r²SCAN+rVV10 predicts that an isolated sheet of SnPt2S2Te3Se has a mean electron mass of 0.98 m_e.
PBE gives trigonal YGaAl2N4 (P3m1) (-1% uniaxial strain parallel to [0001]) a volume of 12.6 Å³/atom.